MgFe2Cu6Ge4 (P6/mmm) | DFT-r2SCAN | density: 7.44 g/cm³ | cohesive energy: 3.71 eV/atom | states at Fermi level: 0.452 per eV per atom